First-principles data

Task: estimate the DFT (r2SCAN) result for monoclinic ScGaO3 [C2/c].
Answer: mean Bader charge (Sc) 2.13 e, mean Bader charge (Ga) 1.94 e and mean Bader charge (O) -1.36 e

Task: estimate the DFT (r2SCAN) result for orthorhombic VNiB [Cmcm].
Answer: mean Bader charge (V) 1.26 e, mean Bader charge (Ni) -0.39 e and mean Bader charge (B) -0.88 e

Task: estimate the r²SCAN+rVV10 result for cubic KNbI6 [F-43m].
Answer: mean Bader charge (K) 0.89 e, mean Bader charge (Nb) 1.81 e and mean Bader charge (I) -0.45 e

Task: estimate the DFT (r2SCAN) result for Y2Rh5InSi2 [P4/mbm].
Answer: mean Bader charge (Y) 1.75 e, mean Bader charge (Rh) -1.00 e, mean Bader charge (In) 0.39 e and mean Bader charge (Si) 0.56 e

Task: estimate the DFT (r2SCAN) result for orthorhombic Ti4Mn3Rh [Pmmm].
Answer: mean Bader charge (Ti) 1.21 e, mean Bader charge (Mn) -1.05 e and mean Bader charge (Rh) -1.72 e

Task: estimate the DFT (r2SCAN) result for orthorhombic MgIrPdZn [Pmmm].
Answer: mean Bader charge (Mg) 1.61 e, mean Bader charge (Ir) -1.28 e, mean Bader charge (Pd) -0.77 e and mean Bader charge (Zn) 0.44 e

Q: What does DFT (r2SCAN) give for Ca6CuIn3 [P21/m]?
A: The mean Bader charge (Ca) is 1.24 e, the mean Bader charge (Cu) is -2.07 e and the mean Bader charge (In) is -1.80 e.

Task: estimate the r²SCAN+U result for monoclinic HfV2F8 [C2/m].
Answer: mean Bader charge (Hf) 2.92 e, mean Bader charge (V) 1.65 e and mean Bader charge (F) -0.78 e

Task: estimate the DFT (r2SCAN) result for Ba2Au7Zn [P-4m2].
Answer: mean Bader charge (Ba) 1.42 e, mean Bader charge (Au) -0.46 e and mean Bader charge (Zn) 0.36 e

Task: estimate the r²SCAN+rVV10 result for Na2Sr3Br8 [C2/m].
Answer: mean Bader charge (Na) 0.88 e, mean Bader charge (Sr) 1.58 e and mean Bader charge (Br) -0.81 e

Task: estimate the DFT (r2SCAN) result for rhombohedral K2Cd(TeO3)2 [R-3m].
Answer: mean Bader charge (K) 0.88 e, mean Bader charge (Cd) 1.34 e, mean Bader charge (Te) 2.17 e and mean Bader charge (O) -1.24 e

Task: estimate the DFT (r2SCAN) result for rhombohedral SrPdAuZn [R3m].
Answer: mean Bader charge (Sr) 1.42 e, mean Bader charge (Pd) -0.76 e, mean Bader charge (Au) -0.94 e and mean Bader charge (Zn) 0.29 e

Q: What does DFT (r2SCAN) give for cubic RhIrZn2 [Fm-3m]?
A: The mean Bader charge (Rh) is -0.34 e, the mean Bader charge (Ir) is -0.75 e and the mean Bader charge (Zn) is 0.55 e.

Task: estimate the DFT (r2SCAN) result for monoclinic Sr4Ca3Rh2 [C2/m].
Answer: mean Bader charge (Sr) 0.83 e, mean Bader charge (Ca) 0.73 e and mean Bader charge (Rh) -2.77 e

Q: What does r²SCAN+rVV10 give for rhombohedral Rb3KTl4Cl8 [R-3m]?
A: The mean Bader charge (Rb) is 0.85 e, the mean Bader charge (K) is 0.86 e, the mean Bader charge (Tl) is 0.73 e and the mean Bader charge (Cl) is -0.79 e.

Task: estimate the DFT (r2SCAN) result for cubic TiPdCuSn [F-43m].
Answer: mean Bader charge (Ti) 1.39 e, mean Bader charge (Pd) -1.07 e, mean Bader charge (Cu) -0.42 e and mean Bader charge (Sn) 0.10 e

Task: estimate the DFT (r2SCAN) result for U2Pt2In [P4/mbm].
Answer: mean Bader charge (U) 1.58 e, mean Bader charge (Pt) -1.50 e and mean Bader charge (In) -0.15 e

Q: What does DFT (r2SCAN) give for orthorhombic Cr3RhIr2 [Imma]?
A: The mean Bader charge (Cr) is 0.91 e, the mean Bader charge (Rh) is -0.73 e and the mean Bader charge (Ir) is -0.99 e.

Task: estimate the DFT (r2SCAN) result for orthorhombic K3TlP2O7 [C2221].
Answer: mean Bader charge (K) 0.87 e, mean Bader charge (Tl) 0.80 e, mean Bader charge (P) 3.84 e and mean Bader charge (O) -1.59 e

Task: estimate the r²SCAN+U result for tetragonal CrRhSbO6 [P42nm].
Answer: mean Bader charge (Cr) 1.98 e, mean Bader charge (Rh) 1.68 e, mean Bader charge (Sb) 3.07 e and mean Bader charge (O) -1.12 e

Task: estimate the DFT (r2SCAN) result for orthorhombic RuCuAl [Cmmm].
Answer: mean Bader charge (Ru) -1.82 e, mean Bader charge (Cu) -0.17 e and mean Bader charge (Al) 1.99 e

Q: What does DFT (r2SCAN) give for YFeCoGe2 [I-4m2]?
A: The mean Bader charge (Y) is 1.69 e, the mean Bader charge (Fe) is 0.23 e, the mean Bader charge (Co) is -0.15 e and the mean Bader charge (Ge) is -0.89 e.

Q: What does r²SCAN+rVV10 give for Sn3Sb2Se6 [P-3]?
A: The mean Bader charge (Sn) is 0.96 e, the mean Bader charge (Sb) is 0.91 e and the mean Bader charge (Se) is -0.78 e.

Q: What does r²SCAN+rVV10 give for tetragonal ZrInBi [P4/nmm]?
A: The mean Bader charge (Zr) is 1.06 e, the mean Bader charge (In) is 0.05 e and the mean Bader charge (Bi) is -1.11 e.